compound  system  theory  remark  result
a free-standing (011) film of 4 cation layers cut from polar orthorhombic (Pca21) HfO2  polar axis c, 1×2 cell, with 1 × (O²⁻ added on the positive face and O²⁻ taken off on the negative face) per 74 Å² cell, faces named by its polarization as cut  r2SCAN+rVV10  not checked against measurements; the film left that phase as it relaxed, and what it became depends on the search  effective coordination number in cation layer 1 (counted from the polarization's positive face) 5.7; effective coordination number in cation layer 2 (counted from the polarization's positive face) 6.2; effective coordination number in cation layer 3 (counted from the polarization's positive face) 6.1; effective coordination number in cation layer 4 (counted from the polarization's positive face) 5.1
vacuum-separated ZrO2 (100) slab containing 6 cation layers and constructed from the monoclinic structure (space group P21/c)  each face with 2 extra O in peroxide form per 28 Å² surface cell  r2SCAN+rVV10  not checked against measurements  effective coordination number in cation layer 1 (counted from the surface, mean of both faces) 6.4; effective coordination number in cation layer 2 (counted from the surface, mean of both faces) 6.6; effective coordination number in cation layer 3 (counted from the surface, mean of both faces) 6.7
isolated slab with 3 metal-atom layers built from bulk ferroelectric Pca21 Hf0.5Zr0.5O2 in the (111) orientation  polar axis along c, alternating Hf and Zr planes, 1 OH⁻ adsorbed on the positive surface and 1 H⁺ on the negative surface per 45 Å² cell  r2SCAN+rVV10  not checked against measurements  effective coordination number in cation layer 1 (counted from the polarization's positive face) 6.0; effective coordination number in cation layer 2 (counted from the polarization's positive face) 6.7; effective coordination number in cation layer 3 (counted from the polarization's positive face) 5.9
free-standing TiO2 in the rutile structure (P42/mnm, (101) slab, thickness = 6 cation layers)  2 by 1 cell, top and bottom faces each with 2 × (O removed, NH put in its place) per 50 Å² cell  r2SCAN+rVV10  not checked against measurements  effective coordination number in cation layer 1 (counted from the surface, mean of both faces) 4.6; effective coordination number in cation layer 2 (counted from the surface, mean of both faces) 5.4; effective coordination number in cation layer 3 (counted from the surface, mean of both faces) 5.9
(100)-cut slab of B1-MgO (Fm-3m) with 4 cationic layers and vacuum on both sides  unpassivated  r2SCAN+rVV10  not checked against measurements  effective coordination number in cation layer 1 (counted from the surface, mean of both faces) 5.0; effective coordination number in cation layer 2 (counted from the surface, mean of both faces) 6.0